First-principles data

compound	case	method	remark	ground-state multiplicity
gaseous CoH(CO)⁺	cation of: carbonylhydridocobalt	ωB97M-V//ωB97X-D3(BJ)	a ground state's spin is unsure	4
gaseous Ru(allyl)Br(CO)⁺	cation of: (allyl)bromo(carbonyl)ruthenium	ωB97M-V//ωB97X-D3(BJ)	-	2